With ωB97X-D3(BJ), we obtain for the gas-phase addition of GeH4 to WO2Cl2 to form W(GeH3O)(OH)Cl2 a net charge on the W atom in reactant 1 by Hirshfeld partitioning of 0.78 e, a length of the reacting H–Ge bond in the second reactant of 1.53 angstrom and a second-reactant Mayer bond order for the H–Ge bond that undergoes reaction of 0.96.